Calculated properties

formula & symmetry & theory & remark & result \\
\hline
MgC$_{20}$N$_{2}$F$_{28}$ & P$\bar{1}$, triclinic & r²SCAN+rVV10 shifted to the HSE06 gap & - & refractive index at long wavelengths 1.57; electronic permittivity 2.47; refractive index at 589 nm 1.59; birefringence at long wavelengths 0.218; birefringence at 589 nm 0.242; Abbe number 36 \\
Sc$_{6}$CuS$_{4}$ & Cmcm, orthorhombic & r²SCAN & - & colour CIELAB (L*) 74; colour CIELAB (a*) 4; colour CIELAB (b*) 16; colour CIELAB (C*) 17 \\
sodium lithium tetraborate & Fdd2, orthorhombic & r²SCAN & - & quadrupole coupling size (Li) 0.053 MHz; highest NQR line (Li) 0.029 MHz \\
RbMg4Mn6O15 & Im-3m & r²SCAN+U & - & interband ε2 (3 eV) 2.3; interband ε2 (5 eV) 7.1 \\
C$_{10}$H$_{6}$Br$_{2}$Cl$_{2}$CuF$_{2}$N$_{2}$ & P2$_{1}$/c, monoclinic & r²SCAN+rVV10 & - & volume 13.2 Å³/atom \\
FrGdZnPo3 & Cmcm & r²SCAN+rVV10 & - & magnetic moment 0.00 μB/atom \\
ordered Rb$_{0.5}$Li$_{0.5}$LaO$_{2}$ & Cmcm, orthorhombic & r²SCAN & - & electron mass (along a) 0.64 m_e; electron mass (along b) 1.1 m_e; electron mass (along c) 1.9 m_e \\
FeB & Cmcm & r²SCAN & metallic, and in good metals electrons carry most of the heat & bulk over shear modulus 1.43; longitudinal sound speed 8.49 km/s; transverse sound speed 5.11 km/s; mean sound speed 5.65 km/s; Debye temperature 839 K; minimum lattice thermal conductivity 2.6 W/(m K) \\
AuMnCs$_{2}$Br$_{6}$ & I4/mmm, tetragonal & r²SCAN+U+rVV10 shifted to the HSE06 gap & - & refractive index at long wavelengths 2.52; electronic permittivity 6.33; refractive index at 589 nm 1.65; birefringence at long wavelengths 0.588; birefringence at 589 nm 0.378; onset of direct absorption at 1 per μm 1.02 eV \\
In$_{2}$Ag$_{9}$Mg & P4/mmm, tetragonal & r²SCAN & - & absorption of a small sphere in water (400 to 700 nm) 22 μm²/μm³; absorption of a small sphere in water (700 to 1350 nm) 1.5 μm²/μm³ \\
MoGaMnO$_{6}$ & P4$_{2}$nm, tetragonal & r²SCAN+U & - & mean Bader basin volume (Mn) 6.8 Å³; mean Bader basin volume (Ga) 6.8 Å³; mean Bader basin volume (Mo) 9.2 Å³; mean Bader basin volume (O) 11.4 Å³ \\
NaPuMoO$_{8}$S & I$\bar{4}$, tetragonal & r²SCAN & - & energy above hull 4 meV/atom; cohesive energy 5.29 eV/atom; density 5.68 g/cm³; formation energy with spin-orbit coupling -2.313 eV/atom \\
Y₃PrS₆ & P2₁/m & r²SCAN & - & bulk modulus 76 GPa \\
AlAuBaGe$_{2}$ & I4mm, tetragonal & r²SCAN & - & electrons per atom (filled shells, Ge 4s) 1.6; band centre from the Fermi level (filled shells, Ge 4s) -8.14 eV; electrons per atom (filled shells, Ge 4p) 3.0; band centre from the Fermi level (filled shells, Ge 4p) -2.88 eV \\
ScY$_{2}$Tl$_{3}$S$_{6}$ & C2/m, monoclinic & r²SCAN+rVV10 & - & electron mass (at 7° from the normal to the ab plane) 0.79 m_e; electron mass (at 7° from a) 1.0 m_e; electron mass (along b) 1.1 m_e \\
BiCa$_{4}$S$_{2}$ & Cmcm, orthorhombic & r²SCAN+rVV10 & - & magnetic moment 0.00 μB/atom \\